Computed values

We ran LDA on HgCd₂Se₃ (P3m1, #156) (on the lattice of Cd2HgS3) (remark: doubtful: the gap is so narrow that the bands may be crossed or inverted) and found that its calculated smallest direct gap is 0.018 eV. We ran r²SCAN on C₄H₉NO₄Se (Pc, #7) and found that its hole mass (harmonic mean over directions) is 2.433 m_e. We ran r²SCAN on ScSrS₂ (Imma, #74) (C2/m order) and found that its calculated band gap is 0.0 eV. We ran GGA-PBEsol on Al₂Ag₂Co (R3m, #160) (spins alternating (11-20) planes) and found that its net magnetic moment is 0.0 μB/atom. We ran HSE12s on Mg₅Eu (Cmmm, #65) (remark: not the ground state) and found that its net magnetic moment is 1.2 μB/atom. When C₈H₁₀N₂O₆ (P1, #1) (at 1.5 GPa) is calculated with r2SCAN+rVV10, the mean electron effective mass is 4.15 m_e. When SnNb (I4/mmm, #139) is calculated with r²SCAN, the density of states within about 0.2 eV of the Fermi level is 0.652 states/eV per atom and the mean Fermi velocity is 3.616 10⁵ m/s. We ran rev-vdW-DF2 on MoWSSe₂Te (P3m1, #156) (-1% biaxial strain in the (0001) plane) and found that its volume is 21 Å³/atom. We ran N12 on WBaPO₆ (P312, #149) and found that its density of states within about 0.2 eV of the Fermi level is 0.345 states/eV per atom, its shear modulus (Hill average) is 48.31 GPa, its Young's modulus (Hill average) is 127.4 GPa, its elastic constant C11 is 270.3 GPa, its elastic constant C12 is 142.4 GPa and its elastic constant C13 is 51.35 GPa. We ran HSE06+BSE on La2AsPO8 (I-4) (+1% uniaxial strain along [100]) (remark: doubtful) and found that its binding energy of the lowest direct exciton is 1.036 eV, its energy of the lowest bright exciton is 5.555 eV and its refractive index at 589 nm with excitons is 1.932. When Fe4Co4PtNi (Amm2) (-1.5% uniaxial strain along [001]) is calculated with SevenNet-l3i5 (machine-learned potential), the energy relative to the unstrained cell is 0.806 meV/atom and the uniaxial stress, positive in tension is -1.526 GPa. We ran GW (G0W0 from r2SCAN) on C₅H₆N₂O₅ (P1̄, #2) (at 4 GPa) and found that its calculated smallest direct gap is 4.875 eV. We ran LDA on Sr2ZnO3 (P-3m1) and found that its formation energy is -2.6 eV/atom. When B2 MgLa (Pm-3m) is calculated with TPSS, the density of states within about 0.2 eV of the Fermi level is 0.999 states/eV per atom and the mean Fermi velocity is 3.621 10⁵ m/s. When In2Al5As4P3 (R3m) (at 0.5 GPa) is calculated with GGA-PBEsol, the hole mass (harmonic mean over directions) is 0.259 m_e. We ran r²SCAN on GaCrMoC (P3̄m1, #164) and found that its formation energy is -0.1 eV/atom. We ran LDA on NaCl-type UAs and found that its net magnetic moment is 0.9 μB/atom. We ran optB88-vdW on TiCr₂NiO₆ (R3, #146) (remark: doubtful: it includes the strain energy of another functional's geometry) and found that its formation energy is -2.4 eV/atom. We ran HSE on AuRhS2 (P2/c) and found that its calculated band gap is 1.0 eV. When BeZnHgSe3 (Cm) is calculated with TM, the mean electron effective mass is 0.12 m_e. When ZrVCN (P4mm, #99) (on the lattice of TiZrCN) is calculated with r²SCAN, the refractive index at 589 nm is 2.782, the refractive index at 193 nm is 2.019 and the extinction coefficient at 193 nm is 1.884. We ran rVV10 on NbTe₄ (P4/mcc, #124) (+2.25% uniaxial strain along [001], other dimensions held) and found that its calculated band gap is 0.0 eV. Experimentally, unstrained NbTe4 (P4/mcc) has a band gap of 0 eV (metallic, no gap). We ran r²SCAN on BaCaCuZn4Ge3 (P-4m2) (-3% biaxial strain in the (001) plane) and found that its strain normal to the (001) plane is 2.740 %. When BaAl2SnO6 (P4/mmm) is calculated with r²SCAN, the volume is 11 Å³/atom. We ran PET-OMat-S (machine-learned potential) on HfTa4N4 (I4/m) and found that its elastic constant C44 is 116.2 GPa, its Poisson's ratio (Hill average) is 0.296, its longitudinal speed of sound in a polycrystal is 5.649 km/s, its transverse speed of sound in a polycrystal is 3.038 km/s and its elastic Debye temperature is 442.3 K. We ran r²SCAN on AuSi₄Sb₂ (C2/m, #12) and found that its shortest distance from Sb to its first shell of neighbours is 2.613 Å and its longest distance from Sb to its first shell of neighbours is 3.001 Å. When MgZn5S4Se2 (P3m1) (at 1 GPa) is calculated with HSE, the calculated band gap is 2.8 eV. When Pd₂ZrZn (P6₃/mmc, #194) is calculated with r2SCAN+SOC, the density of states within about 0.2 eV of the Fermi level is 0.509 states/eV per atom. When Pd₃TiSiGe (P6̄m2, #187) is calculated with SCAN, the density of states within about 0.2 eV of the Fermi level is 0.581 states/eV per atom. When GaKOS (Pmm2, #25) is calculated with SevenNet-0 (machine-learned potential), the formation energy is -1.2 eV/atom. We ran optB88-vdW on NbTaC₂ (P6̄m2, #187) (at 10 GPa) (remark: without LO-TO splitting) and found that its highest zone-center phonon frequency is 756 cm-1. We ran rVV10 on C₁₆H₆N₄O₄ (P2₁, #4) (at 3 GPa) and found that its lowest optical phonon at the zone centre (negative if imaginary) is 39.04 cm⁻¹.